Calculations on an H atom (neighbours Zn at 1.70 Å (which has 4 O), Ga at 1.96 Å (4 O); nearest O at 2.15 and 2.32 Å) at interstitial H (charge 0; as H on metal; nearest metals Zn at 1.7 Å, Ga at 2.0 Å, Zn at 2.3 Å, Ga at 2.5 Å and Ga at 3.4 Å) in amorphous oxide with a metal composition of In:Ga:Zn = 1:1:2 with HSE06 on r²SCAN geometries (remark: a learned potential made the glass; the structure isn't a minimum in HSE06; this form is never the stable one in HSE06) yield a ¹H Fermi contact hyperfine coupling of 839 MHz, a ¹H HFCC (smallest-magnitude principal component) of 836 MHz, an intermediate-magnitude principal value of the ¹H hyperfine tensor of 839 MHz and a largest-magnitude principal value of the ¹H hyperfine tensor of 843 MHz.